Computed values

Hf2CCd (R3m) by r2SCAN meta-GGA → ab-plane ρ × λ 12.32 10⁻¹⁶ Ω m², (ρλ)_c 37.88 10⁻¹⁶ Ω m²